Calculated properties

RuAl in Pm-3m, Ta on Al's site; r2SCAN; Bader charge of Ta: 1.42 e; magnetic moment of Ta: 0.0 μB; relaxation volume: 5.3 Å³; shortest Ta-Ru distance: 2.62 Å; shortest Ta-Al distance: 3.00 Å
pristine Ta(110), surface Ta atom (bonded to 10 Ta, and to S of the adsorbate; level with the adsorbate-free surface's top heavy atom; one of 3 alike) beside reacted EtSH (split into C2H5S (on Ta) and H (on Ta)), adsorption density 0.81 nm⁻²; r2SCAN on r2SCAN+rVV10 geometries (remark: other products may be lower); Bader charge of Ta (ground state): 0.12 e; Bader charge of Ta (with the core hole, counting its charge): -0.59 e; range of the initial-state Ta 4f7/2 shifts over the like atoms (highest less lowest): 0.28 eV
bare cubic TaN(100), distorted, surface Ta atom (bonded to 5 N, and to Cl of the adsorbate; level with the adsorbate-free surface's top heavy atom) beside reacted Cl2 (split into 2 × Cl (on Ta)), coverage 0.65 per nm²; r2SCAN on r2SCAN+rVV10 geometries (remark: the thin slab distorts; the surface is metastable, as it has a lower form; other products may be lower); Bader charge of Ta (ground state): 2.21 e; Bader charge of Ta (with the core hole, counting its charge): 1.76 e